Computed values

## N diffusion along the coincidence interface of Ru(0001) with O-terminated α-quartz SiO2(0001), matched at 13:4 surface cells, rotated by 13.9°, SiO2 strained by -0.9% and -0.9%
r2SCAN results
remark: this method missed its lab check; an idealized interface; some host atoms leave their sites in the lowest form
segregation energy from its most stable site in bulk Ru (negative if bound): -1.93 eV

## rutile titanium dioxide, zinc replacing titanium, spin state with total moment 0 μB for defect charge 0 and 1 μB for defect charge -1, metastable form of the defect at charge -1
HISS results
remark: one charge is never the lowest (negative U); depends on the cell's size; such values missed their lab check
vertical photoionization energy (electron release from charge -1): 1.91 eV

## Ni(CH2CHCH2)2 adsorbed on the Si-terminated NiSi2(111) surface pre-covered by 7.8 Cl nm⁻², simulation cell of 1.15 nm² in the surface plane
rev-vdW-DF2 results
remark: this method missed its lab check on clean surfaces; it may split as it lands
adsorption energy (negative if bound): -0.59 eV

## theta-alumina, nitrogen replacing oxygen neighboring silicon replacing aluminum, defect charge +1, electron spin 1/2, Al site with 4 Al–O bonds averaging 1.77 Å and O site with 3 O–Al bonds averaging 1.79 Å, symmetry approx. C1
DD-PBE0 on HSE06 geometries results
net spin on all the Al atoms: -0.01 electrons
net spin on all the N atoms: 0.85 electrons
net spin on all the O atoms: 0.15 electrons
net spin on all the Si atoms: 0.01 electrons

## Nb on W's site beside P on S's site in free-standing monolayer 2H-WS2
HSE06 results
remark: the spin is unsure; such sites, shapes and spins missed their lab check
net spin moment (charge 0): 0.0 μB

## 4H-silicon carbide, carbon-on-silicon antisite defect neighboring phosphorus replacing silicon, 4H polytype, charge 0, spin 1/2, on the quasi-cubic site of Si and the quasi-cubic site of Si, about C1 symmetry, nucleus: Si with 4 C at 1.88 to 1.90 Å, 2.68 Å from the atom with the most spin
HSE06 results
remark: this charge is never the stable one
net spin on the atom (in its Voronoi cell): 0.032 electrons
net s spin on the atom (in its PAW sphere): 0.005 electrons
net p spin on the atom (in its PAW sphere): 0.005 electrons
net d spin on the atom (in its PAW sphere): 0.007 electrons

## wurtzite aluminum nitride (P63mc, no. 186), scandium replacing aluminum neighboring zirconium replacing aluminum, ground-state structure at each charge state q
HSE06 results
remark: not checked against measurements
lowest principal value of the elastic dipole (positive if it expands the crystal) (charge -1, Fermi level at the valence band top): 6.6 eV
middle principal value of the elastic dipole (positive if it expands the crystal) (charge -1, Fermi level at the valence band top): 32.7 eV
highest principal value of the elastic dipole (positive if it expands the crystal) (charge -1, Fermi level at the valence band top): 32.7 eV

## reaction Hf(NH3)Cp2* → Hf(NH2)Cp2* + H* on Hf/N-terminated HfN(100)
harmonic transition-state theory on r2SCAN+rVV10//rev-vdW-DF2 results
remark: the same calculation in rev-vdW-DF2 missed its lab check on barriers; the barrier may be far too high, as the path may not begin at the reactant's lowest pose; DFT didn't follow the whole path
log10 of the forward rate constant in s⁻¹ (200 °C): -0.2
log10 of the forward rate constant in s⁻¹ (300 °C): 2.2
log10 of the forward rate constant in s⁻¹ (400 °C): 3.8
log10 of the backward rate constant in s⁻¹ (300 °C, per site at unit coverages): -12.2

## molybdenum thermal ALD on the Mo(111) surface by alternating MoO2Br2 and H2 pulses, doses: 10 Pa for 2 s then 100 Pa for 10 s, with 5 s purges
a mean-field microkinetic model on RPBE//rev-vdW-DF2 (worse than guessing on published processes) results
remark: this model missed its lab check; a real surface may go on oxidising; no growth of Mo; that may be false, as this functional puts deposition too far uphill
net Mo growth per cycle (100 °C): 0.00 atoms/nm²
net Mo growth per cycle (200 °C): 0.00 atoms/nm²
net Mo growth per cycle (300 °C): 0.00 atoms/nm²
net Mo growth per cycle (400 °C): 0.00 atoms/nm²

## the reaction SiH3CH3* → SiH2CH3* + H* on Si-terminated C54-TiSi2(111) precovered with 3.7 N(CH3)2 per nm², 1.36 nm² cell
harmonic transition-state theory on RPBE//rev-vdW-DF2 results
remark: the barrier may be too high, as the path starts above the reactants' lowest state; the layer rearranges into a higher form than its reference, and a lower one may exist
log10 of the backward rate constant in s⁻¹ (300 °C, per site at unit coverages): 7.4
log10 of the reaction probability per collision from the gas (300 °C, if the layer doesn't block it): -16.0

## tetragonal (P42/nmc) ZrO2 with Sc on 12.5% of the cation sites and compensating vacancies on 3.12% of the O sites, clamped to the polar phase's (111) plane at +2% biaxial strain, in its own lowest orientation, one quasi-random Zr28Sc4O62 cell
LDA results
remark: not checked against measurements; the tetragonal cell is distorted, and is tetragonal only on average
shortest edge of the pseudocubic cell: 5.058 Å
middle edge of the pseudocubic cell: 5.074 Å
longest edge of the pseudocubic cell: 5.128 Å

## diniobium nitride (P-31m, no. 162), migration of the cadmium interstitial
r2SCAN results
remark: not checked against measurements
migration barrier (within the (001) plane): 1.62 eV
upper bound on the migration barrier (in all three dimensions): 3.07 eV
solution energy at the highest saddle (against bulk Cd): 8.94 eV